{"compound": "hafnium oxide", "space_group": "Pca21, orthorhombic", "system": "H interstitial defect paired with Al on the Hf site (H_i–Al_Hf), charge state -2, C1 symmetry", "method": "RPBE at r2SCAN's lattice", "length of the shortest H–Hf bond at the defect center in a supercell of 96 lattice sites with single-k-point sampling [Å]": 1.976}